First-principles data

monolayer α-In2Se3 (octahedral In down) on Au(110) | r2SCAN+rVV10 with HSE06 band edges (remark: this method failed a lab check: a barrier's change between two contacts, against spectra) | E$_{c}$ − E$_{F}$ at the interface: -0.473 eV | E$_{F}$ − E$_{v}$ at the interface: 2.01 eV
bilayer with CdBr$_{2}$ on top of BiOBr | r2SCAN+rVV10 with HSE06 band edges (remark: this method failed a lab check: barrier for holes) | barrier height for holes going from BiOBr to CdBr$_{2}$: -0.00567 eV
P63/mmc Hf(0001) on F-43m CdS(111)A | r2SCAN+rVV10 with HSE06 band edges (remark: this method failed a lab check: a barrier's change between two metals on one substrate) | E$_{c}$ − E$_{F}$ at the interface: -0.312 eV | E$_{F}$ − E$_{v}$ at the interface: 2.42 eV
P-4m2 AlInP2(100) [zincblende (110)] on I-42d CuInS2(101), fit 3 | r2SCAN+rVV10 | ideal work of separation: 0.994 J m-2 | smallest cross-interface atomic separation: 2.14 angstrom | interface dipole Δ: -0.0440 eV
P42/nmc Nb4O5(100) on Pm-3m SrMg(110) | r2SCAN+rVV10 | ideal work of separation: 2.34 J m-2 | smallest cross-interface atomic separation: 1.97 angstrom | work function difference (Nb$_{4}$O$_{5}$ minus SrMg): 0.967 eV
Si$_{3}$Ge(112) (P$\bar{4}$m2) [diamond structure (110)]/BaO$_{2}$(001) (I4/mmm) stack, coincidence cell 2 | r2SCAN+rVV10 with HSE06 band edges | barrier height for holes going from Si$_{3}$Ge to BaO$_{2}$: 1.29 eV | barrier height for electrons going from BaO$_{2}$ to Si$_{3}$Ge: -1.74 eV
TiMoAl6 (P4/mmm) | r²SCAN | compression modulus: 134 GPa
P21/c LaVO4(010) on Fd-3m Si(111) | r2SCAN+rVV10 | smallest cross-interface atomic separation: 1.72 angstrom